Calculated properties

BaBe2N2 (space group I4/mcm), temperature: 300 | PBEsol | largest eigenvalue of the κ$_{l}$ tensor at 300 K (Peierls–Boltzmann equation, DFT-PBEsol): 15.16 W m⁻¹ K⁻¹ | lattice thermal conductivity along the least conductive direction at 300 K (BTE, PBEsol): 4.69 W m⁻¹ K⁻¹ | lattice thermal conductivity anisotropy κ$_{max}$/κ$_{min}$ at 300 K (PBEsol, BTE): 3.23 | average lattice thermal conductivity of the isotopically pure crystal at 300 K (BTE, PBEsol): 11.72 W m⁻¹ K⁻¹ | mean relative phonon linewidth at 300 K (BTE, PBEsol): 1.8 % | fraction of lattice thermal conductivity due to wave-like tunneling at 300 K from the Boltzmann transport equation with PBEsol: 2 %
CuPSSi (space group R3m, No. 160) | r²SCAN | ΔE$_{f}$: -0.42 eV per atom
Sr$_{2}$PdH$_{6}$ (strontium palladium hydride) (space group Fm$\bar{3}$m, No. 225), ISPIN = 1 | r²SCAN | mean atomic volume: 12.2 Å3/atom
AuNbS$_{2}$ (gold niobium sulfide) (space group P6$_{3}$/mmc, No. 194) | r²SCAN | mean atomic volume: 18.8 Å3/atom
Lu$_{3}$YB$_{4}$ (lutetium yttrium boride) (space group P$\bar{6}$m2, No. 187) | r²SCAN (remark: the magnetic order is undecided) | net magnetic moment μ: 0.08 μB/atom
CaTiN$_{2}$ (calcium titanium nitride) (space group Pmmn, No. 59) | r2SCAN+rVV10 | ΔE$_{f}$: -1.70 eV per atom
K$_{3}$Ba$_{5}$Cu$_{10}$Te$_{16}$ (potassium barium copper telluride) (space group P4mm, No. 99), wavelength: 555, thickness: 200 | r2SCAN, from the optical spectrum | free-carrier plasma energy: 3.96 eV
CaMg3Te4 (space group R-3m) | r2SCAN+rVV10, averaged at 300 K | average effective mass of holes: 0.52 mₑ